Zn0.629Pb0.371Te in F-43m, No. 216, chemically disordered alloy | r2SCAN+rVV10 (remark: The cell didn't keep the structure that is given, since its atoms moved up to 1.3 Å from their sites and it was strained by 11%, so its values are those of a distorted form) | mixing enthalpy: 5.7 meV/atom | interaction parameter Ω: 0.049 eV per shared site | density: 6.43 g/cm^3 | unit-cell volume increase over the Vegard value: -6.1 %
BaSe in Pm-3m, No. 221, (211) surface plane, terminated by BaSe over BaSe | r2SCAN+rVV10 | outward shift δz of outer Ba atoms with respect to mid-slab: -0.17 Å | outward shift δz of outer Se atoms with respect to mid-slab: 0.01 Å
WTe2 in P2_1/m, No. 11 | r2SCAN+rVV10 | layer thickness d (between outermost atomic centres): 4.15 Å | bulk interlayer spacing: 7.19 Å | shortest interatomic distance between layers: 4.06 Å
Sb2TeS2 in R-3m, No. 166 | r2SCAN+rVV10 | E_exfol: 18.5 meV/Å² | exfoliation energy per atom: 52 meV/atom | ionization potential (IP) of the isolated layer: 6.06 eV
MgZn2Se3 in Cc, Al on Mg's site | r2SCAN with HSE06 band edges | (+/0) thermodynamic transition level above the valence band edge: 2.75 eV | (+/0) thermodynamic transition level below the conduction band edge: 0.03 eV
HfO2, interstitial Cu (Cu(i)) diffusion, polar orthorhombic, 1+ charge state | RPA+ on HSE06's orbitals (remark: this method missed its lab check) | ΔEm ([0 0 1] direction): 1.18 eV
defect chalcopyrite CdGa2Te4 in I-4, (110) surface, ending in half a plane of CdGa over Te, from the bulk band edges | r2SCAN+rVV10 | EA: 3.85 eV
Cs2Ac2ZrSe6 in C2/m, No. 12, Hf-on-Ac substitution | r2SCAN+rVV10 with HSE06 band edges (remark: further charges may be stable) | (+/0) thermodynamic transition level above the valence band edge: 2.32 eV | (+/0) thermodynamic transition level below the conduction band edge: 0.36 eV
monoclinic Na3VF6, (010) surface plane, terminated by F over F | r2SCAN+U | energy of occupied surface states above the valence band maximum: 0.53 eV | directionally averaged tensile surface stress: -0.2 N/m
BeCdSn2As4 in I-4, Al on Sn's site, site 2d at 0 0.5 0.75, in the growth that favours it most | r2SCAN+rVV10 with HSE06 band edges | formation energy (charge 0, Fermi level at VBM): 0.53 eV | formation energy (charge -1, Fermi level at VBM): 0.55 eV
Ga2AlVO6 in C2/c, No. 15, (001) surface plane, terminated by O over 2 O, from the bulk band edges | r2SCAN+U | EA: 4.16 eV
In2O3 in Pbcn, No. 60, O self-interstitial | r2SCAN with HSE06 band edges | N_unpaired (q = +2): 0.00 | N_unpaired (q = +1): 1 | N_unpaired (q = 0): 0.00
Zr3IrS in Cmcm, No. 63, (001) surface plane, terminated by half a layer of S over Zr | r2SCAN | surface energy: 1.66 J/m²
Zr2TiZn3 in P4/mmm, No. 123, (001) surface plane, terminated by Zn over Ti | r2SCAN | workfunction: 4.49 eV
YRu2Ge2 in I4/mmm, neutral Y vacancy, Y-rich | r2SCAN | unrelaxed formation energy E_f: 4.82 eV | variation of the total magnetic moment: 0.0 Bohr magnetons
SrEuI2F2 in P4mm, No. 99 | r2SCAN+rVV10 | E_form: -3.12 eV/atom
NiPtF2 in R-3m, No. 166, (01-15) surface plane, terminated by F over Ni | r2SCAN+rVV10 | workfunction: 4.99 eV
Tb3CuSiSe7 in P63, Se vacancy, site 6c at 0.1 0.58 0.74, in the growth that favours it most | r2SCAN with HSE06 band edges (remark: further charges may be stable) | defect formation energy with EF halfway between the VBM and CBM: 1.71 eV
In3GaN4 in Cm, (001) surface, ending in half a plane of In over N, from the bulk band edges | r2SCAN | E_vac − E_VBM: 5.02 eV
YIr3B2 in P6/mmm, No. 191, (0001) surface plane, terminated by half a layer of YB2 over 3 Ir | r2SCAN | outward shift δz of outer B atoms with respect to mid-slab: -0.31 Å | outward shift δz of outer Y atoms with respect to mid-slab: -0.04 Å
Ca4Bi1.467Sb0.533O in I4/mmm, No. 139, chemically disordered alloy | HSE06 | calculated SOC-corrected band gap: 1.00 eV | calculated minimum vertical gap between the valence and conduction bands: 1.76 eV | calculated band gap bowing parameter: 0.00 eV | bowing parameter with spin-orbit coupling: 0.11 eV
Hf2ZrCu6 in P6/mmm, Hf and Zr on each other's sites, charge: 0 | r2SCAN | defect formation energy E_form of a closely spaced antisite pair: 0.00 eV
Ga2AlN3 in Imm2, No. 44, Ga self-interstitial | r2SCAN with HSE06 band edges | N_unpaired (q = +3): 0.00 | N_unpaired (q = +1): 0.00 | N_unpaired (q = 0): 1 | N_unpaired (q = -1): 0.00
Ca2AtCl3 in C2/m, No. 12 | HSE06 | calculated monolayer band gap: 4.81 eV